Simulation summary

compound & space group & functional & unscreened plasma energy of free electrons [eV] & least unscreened plasma energy over polarisations [eV] & lowest plasmon [eV] & plasmonic quality −ε1/ε2 at 633 nm & sunlight absorbed by an opaque piece [%] & daylight through a 10 nm film [%] \\
\hline
Ni₃Ir & Pmm2, no. 25 & r2SCAN & 5.37 & 4.57 & 22.53 & 0.47 & 28 & 14 \\